{"formula": "Na₂O₄TaZn", "sg": "P6̄m2", "xc": "r²SCAN", "remark": "doubtful", "lattice constant c [Å]": 10.25}
{"formula": "diplatinum silicide", "sg": "P6̄2m", "case": "(101̄0) facet, 11.2 Å thin film", "xc": "r2SCAN+rVV10", "work function [eV]": 5.2, "observed": "Pt2Si (I4/mmm): work function = 5.6 eV (approximate mid-value of reported values)"}
{"formula": "Pb₂Se₃Sn", "sg": "I4/mmm", "case": "(1 0 0) facet, 4.3 Å thin film", "xc": "optB86b-vdW", "electron affinity [eV]": 3.6}
{"formula": "Al₂Ge₂Y", "sg": "P3̄m1", "case": "Bi_Ge center, 1/12 substitution", "xc": "PET-OMAD-S (machine-learned potential)", "substitution energy [eV]": 1.4}